DFT results

When unstrained AlAs (F-43m) is measured, the hole mobility is 200 cm²/(V s) (291 K). When unstrained AlAs (cubic, F-43m) is measured, the electron mobility is 180 cm²/(V s) (300 K).
Task: estimate the PBEsol on HSE06 bands+SOC result for B3 aluminum arsenide (ε_biax = +0.75% in the (110) plane).
Answer: directionally averaged electron mobility at 300 K 434.3 cm²/(V s), 300 K electron mobility averaged within the strain plane 458.4 cm²/(V s), electron mobility μe normal to the strain plane at 300 K 386.0 cm²/(V s), Tr(μh)/3 at T = 300 K 260.9 cm²/(V s), in-plane averaged hole mobility μh (strained plane, T = 300 K) 150.3 cm²/(V s) and out-of-plane hole mobility at 300 K (normal to the strain plane) 482.0 cm²/(V s)

As measured, ZnTe (F-43m) has an electron mobility of 340 cm²/(V s) (zincblende, 300 K) and a hole mobility of 0.01 m²/(V s) (300 K, p-type).
Q: What does PBEsol on HSE06 bands+SOC give for zinc-blende ZnTe?
A: The directionally averaged electron mobility at 300 K is 1418 cm²/(V s), the 300 K electron mobility averaged within the strain plane is 1418 cm²/(V s), the electron mobility μe normal to the strain plane at 300 K is 1418 cm²/(V s), the Tr(μh)/3 at T = 300 K is 167.8 cm²/(V s), the in-plane averaged hole mobility μh (strained plane, T = 300 K) is 167.8 cm²/(V s) and the out-of-plane hole mobility at 300 K (normal to the strain plane) is 167.8 cm²/(V s).

Task: estimate the PBEsol on HSE06 bands+SOC result for magnesium germanium nitride in P3m1 (ε_biax = +1.5% in the (0001) plane) (remark: doubtful).
Answer: directionally averaged electron mobility at 300 K 495.5 cm²/(V s), 300 K electron mobility averaged within the strain plane 545.9 cm²/(V s) and electron mobility μe normal to the strain plane at 300 K 394.5 cm²/(V s)

In experiments on ZnSe (F-43m), the hole mobility is 28 cm²/(V s) (300 K, undoped). In experiments on ZnSe (F-43m) at ambient pressure, the electron mobility is 0.053 m²/(V s) (300 K).
Q: What does PBEsol on HSE06 bands+SOC give for cubic zinc(II) selenide (at a pressure of 2 GPa)?
A: The directionally averaged electron mobility at 300 K is 848.1 cm²/(V s) and the Tr(μh)/3 at T = 300 K is 89.07 cm²/(V s).

When In0.5Al0.5P (alloy, F-43m) is measured, the electron mobility is 400 cm²/(V s) (1e+17 carriers per cm³, 300 K, n-type, Se-doped).
Task: estimate the PBEsol on HSE06 bands+SOC result for ordered In0.5Al0.5P in P3m1 (ε_biax = -1.5% in the (0001) plane).
Answer: directionally averaged electron mobility at 300 K 180.1 cm²/(V s), 300 K electron mobility averaged within the strain plane 170.8 cm²/(V s), electron mobility μe normal to the strain plane at 300 K 198.6 cm²/(V s), Tr(μh)/3 at T = 300 K 163.3 cm²/(V s), in-plane averaged hole mobility μh (strained plane, T = 300 K) 206.2 cm²/(V s) and out-of-plane hole mobility at 300 K (normal to the strain plane) 77.43 cm²/(V s)

Experiment gives unstrained BP (F-43m) an electron mobility of 40 cm²/(V s) (300 K). Experiment gives unstrained BP (sphalerite, low-temperature, F-43m) a hole mobility of 70 cm²/(V s) (298 K).
Task: estimate the PBEsol on HSE06 bands+SOC result for wurtzite boron phosphide in P63mc ([0001] axis strained uniaxially by +1%) (remark: doubtful).
Answer: directionally averaged electron mobility at 300 K 3332 cm²/(V s), μn (∥ stress, 300 K) 4636 cm²/(V s), mean transverse electron mobility (⊥ to the loading axis, 300 K) 2679 cm²/(V s), Tr(μh)/3 at T = 300 K 1929 cm²/(V s) and mean hole mobility transverse to the applied stress at 300 K 2099 cm²/(V s)

Task: estimate the PBEsol on HSE06 bands+SOC result for O3-NaRhO2 in R-3m.
Answer: directionally averaged electron mobility at 300 K 48.55 cm²/(V s), basal-plane electron mobility at 300 K 55.21 cm²/(V s), mobility of electrons parallel to the c axis at T = 300 K 35.23 cm²/(V s), 300 K electron mobility averaged within the strain plane 45.22 cm²/(V s) and electron mobility μe normal to the strain plane at 300 K 55.21 cm²/(V s)

Experiment gives unstrained SiC (3C, F-43m) an electron mobility of 1000 cm²/(V s) (low field) and a hole mobility of 0.004 m²/(V s) (300 K).
Task: estimate the PBEsol on HSE06 bands+SOC result for β-silicon carbide ([110] axis strained uniaxially by -1%).
Answer: directionally averaged electron mobility at 300 K 2218 cm²/(V s), μn (∥ stress, 300 K) 1892 cm²/(V s), mean transverse electron mobility (⊥ to the loading axis, 300 K) 2382 cm²/(V s), Tr(μh)/3 at T = 300 K 314.2 cm²/(V s), longitudinal hole mobility μh (along the stress, T = 300 K) 638.0 cm²/(V s) and mean hole mobility transverse to the applied stress at 300 K 152.2 cm²/(V s)

Q: What does PBEsol on HSE06 bands+SOC give for ordered Mg0.5Zn0.5O in P-4m2 (ε_biax = -1% in the (100) plane)?
A: The directionally averaged electron mobility at 300 K is 183.4 cm²/(V s), the 300 K electron mobility averaged within the strain plane is 178.6 cm²/(V s) and the electron mobility μe normal to the strain plane at 300 K is 193.1 cm²/(V s).

Experiment gives unstrained ZnS (phase not stated) an electron mobility of 180 cm²/(V s) (300 K, high-purity) and a hole mobility of 10 cm²/(V s) (300 K, high purity).
Q: What does PBEsol on HSE06 bands+SOC give for wurtzite zinc(II) sulfide in P63mc (ε_biax = -3% in the (11-20) plane)?
A: The directionally averaged electron mobility at 300 K is 464.3 cm²/(V s), the 300 K electron mobility averaged within the strain plane is 446.4 cm²/(V s), the electron mobility μe normal to the strain plane at 300 K is 500.0 cm²/(V s), the Tr(μh)/3 at T = 300 K is 58.83 cm²/(V s), the in-plane averaged hole mobility μh (strained plane, T = 300 K) is 67.50 cm²/(V s) and the out-of-plane hole mobility at 300 K (normal to the strain plane) is 41.50 cm²/(V s).

Task: estimate the PBEsol on HSE06 bands+SOC result for ZnSiN2 in R3m (+3% biaxial strain in the (11-20) plane).
Answer: directionally averaged electron mobility at 300 K 588.2 cm²/(V s), 300 K electron mobility averaged within the strain plane 535.1 cm²/(V s), electron mobility μe normal to the strain plane at 300 K 694.4 cm²/(V s), Tr(μh)/3 at T = 300 K 50.25 cm²/(V s), in-plane averaged hole mobility μh (strained plane, T = 300 K) 16.86 cm²/(V s) and out-of-plane hole mobility at 300 K (normal to the strain plane) 117.0 cm²/(V s)

Task: estimate the PBEsol on HSE06 bands+SOC result for ordered Mg0.5Zn0.5Se in P3m1.
Answer: directionally averaged electron mobility at 300 K 458.4 cm²/(V s), basal-plane electron mobility at 300 K 482.1 cm²/(V s), mobility of electrons parallel to the c axis at T = 300 K 410.8 cm²/(V s), 300 K electron mobility averaged within the strain plane 482.1 cm²/(V s), electron mobility μe normal to the strain plane at 300 K 410.8 cm²/(V s) and Tr(μh)/3 at T = 300 K 34.74 cm²/(V s)

Task: estimate the PBEsol on HSE06 bands+SOC result for zinc-blende beryllium selenide in F-43m (ε_biax = -0.75% in the (001) plane).
Answer: directionally averaged electron mobility at 300 K 619.1 cm²/(V s), 300 K electron mobility averaged within the strain plane 532.4 cm²/(V s), electron mobility μe normal to the strain plane at 300 K 792.5 cm²/(V s), Tr(μh)/3 at T = 300 K 317.0 cm²/(V s), in-plane averaged hole mobility μh (strained plane, T = 300 K) 328.0 cm²/(V s) and out-of-plane hole mobility at 300 K (normal to the strain plane) 295.1 cm²/(V s)

Task: estimate the PBEsol on HSE06 bands+SOC result for ScAl2N3 in P3m1.
Answer: directionally averaged electron mobility at 300 K 62.92 cm²/(V s), basal-plane electron mobility at 300 K 50.39 cm²/(V s), mobility of electrons parallel to the c axis at T = 300 K 87.99 cm²/(V s), μn (∥ stress, 300 K) 87.99 cm²/(V s), mean transverse electron mobility (⊥ to the loading axis, 300 K) 50.39 cm²/(V s) and Tr(μh)/3 at T = 300 K 14.06 cm²/(V s)

Task: estimate the PBEsol on HSE06 bands+SOC result for rock-salt calcium sulphide (ε_biax = +1.6% in the (001) plane).
Answer: directionally averaged electron mobility at 300 K 69.82 cm²/(V s), 300 K electron mobility averaged within the strain plane 72.55 cm²/(V s) and electron mobility μe normal to the strain plane at 300 K 64.35 cm²/(V s)

Q: What does PBEsol on HSE06 bands+SOC give for rock-salt magnesium sulphide?
A: The directionally averaged electron mobility at 300 K is 139.4 cm²/(V s).